orthorhombic La3Ru intermetallic (Pnma) by r²SCAN → net magnetic moment μ 0.00 Bohr magnetons per atom
tetragonal lanthanum nickel germanide (LaNi9Ge2) (I41/amd) by r²SCAN → net magnetic moment μ 0.00 Bohr magnetons per atom
monoclinic FO5PTeZn (P21) by r²SCAN+D4 → net magnetic moment μ 0.00 Bohr magnetons per atom
rhombohedral In8S7Se15W7 (R3) by r²SCAN → net magnetic moment μ 0.00 Bohr magnetons per atom